DFT results

When FeAlCrO₄ (space group Imma, no. 74) is calculated with DFT-r2SCAN, the ρ is 4.72 g/cm3, the E_hull (compound itself excluded from the hull) is 27 meV/atom and the cohesive energy of the solid is 5.73 eV per atom.